## clean TiN(100) surface, C atom (in CO; bonded to O, and to Ti of the surface) of the adsorbed product of the step Ru(dmbd)(CO)3 → Ru(dmbd)(CO)2* + CO* (dmbd = 2,3-dimethylbutadiene), surface concentration Γ = 0.86 nm⁻²
PBEsol ΔSCF on r2SCAN+rVV10 geometries results
remark: its lab check passed, but had no case like this; the product may have lower forms
core-level C 1s binding energy (from the Fermi level, calibrated to one measured line): 285.92 eV

## NH₂/NH-terminated β-Si₃N₄(0001) with 6.0 NH₂ nm⁻² and 6.0 NH nm⁻², C atom (in C4H13N2Si; bonded to 3 H and N; one of 4 alike) of the adsorbed product of the step N-H* + SiH(NMe2)3 → N-SiH(NMe2)2* + HNMe2, surface concentration Γ = 0.67 nm⁻²
r2SCAN ΔSCF on r2SCAN+rVV10 geometries results
remark: its lab check passed, but had no case like this; the product may have lower forms
core-level C 1s binding energy (from the vacuum level of the adsorbate-free surface, calibrated to one measured line): 290.24 eV

## hydroxylated m-HfO₂(1̄11) with terminal and bridging OH coverages of 2.3 and 2.3 nm⁻², C atom (in C9H21HfO3; bonded to 3 H and C; one of 6 alike) of the adsorbed product of the step O-H* + Hf(OiPr)4 → O-Hf(OiPr)3* + iPrOH, surface concentration Γ = 0.76 nm⁻²
PBEsol ΔSCF on r2SCAN+rVV10 geometries results
remark: its lab check passed, but had no case like this; the product may have lower forms
core-level C 1s binding energy (from the vacuum level of the adsorbate-free surface, calibrated to one measured line): 289.88 eV

## amorphous SiO₂ with a surface OH density of 4.1 nm⁻², C atom (in a molecule with no bond to the surface; bonded to 2 O and C) of intact adsorbed CF3COOH, surface concentration Γ = 0.69 nm⁻²
r2SCAN ΔSCF on r2SCAN+rVV10 geometries results
remark: its lab check passed, but had no case like this; one small patch, and a learned potential made the glass; the surface is metastable, as it has a lower form
core-level C 1s binding energy (from the vacuum level of the adsorbate-free surface, calibrated to one measured line): 295.72 eV

## bare RuAl(110), C atom (bonded to 3 H and O) of intact adsorbed SiMe3(OMe), coverage 1.00 per nm²
PBEsol ΔSCF on r2SCAN+rVV10 geometries results
remark: its lab check passed, but had no case like this; at best metastable, as a reacted form is lower
core-level C 1s binding energy (from the Fermi level, calibrated to one measured line): 286.22 eV

## bare Co(0001) surface, C atom (in C4H9S; bonded to 2 H and 2 C; one of 2 alike) of reacted BuSH (split into C4H9S (on Co) and H (on Co)), surface concentration Γ = 1.19 nm⁻²
RPBE ΔSCF on r2SCAN+rVV10 geometries results
remark: its lab check passed, but had no case like this; other products may be lower; the hole is probably overscreened in this small cell
core-level C 1s binding energy (from the Fermi level, calibrated to one measured line): 284.67 eV

## bare Ru(0001), C atom (bonded to 3 H and Al, and to Ru of the surface; one of 2 alike) of intact adsorbed AlHMe2, coverage 0.99 per nm²
PBEsol ΔSCF on r2SCAN+rVV10 geometries results
remark: its lab check passed, but had no case like this; at best metastable, as a reacted form is lower
core-level C 1s binding energy (from the Fermi level, calibrated to one measured line): 283.40 eV

## gaseous tris(methylcyclopentadienyl)scandium (Sc(MeCp)3), C atom (bonded to 3 H and C; one of 3 alike), one molecule in free space
PBEsol ΔSCF on r2SCAN+rVV10 geometries results
remark: its lab check passed, but lacked some of these elements
core-level C 1s binding energy (from the vacuum level, calibrated to one measured line): 290.50 eV
core-level C 1s binding-energy shift (relative to C bonded to 4 H in gaseous CH4): -0.34 eV